formula & space group & method & remark & formation energy [eV/atom] \\
\hline
Co-Ag-Sn compound Co3Ag3Sn2 & R3m & DFT-PBE & - & 0.26 \\
ordered Sc2FeIn0.5Al0.5 & Pmmm & PET-OMat-S (machine-learned potential) & - & -0.31 \\
ordered Ga0.5Al0.5As0.5Sb0.5 & R3m & rSCAN & - & -0.33 \\
ordered GaSe0.25S0.75 & P3m1 & PBEsol+D3(BJ) & doubtful: it includes the strain energy of another functional's geometry & -0.67 \\